[RPBE] O diffusion along the Σ3 (111)[1-10] symmetric tilt grain boundary in bcc W (remark: the same calculation in r2SCAN missed its lab check): segregation energy from the W lattice interior, most stable bulk site as reference (negative = stable segregation) = -3.35 eV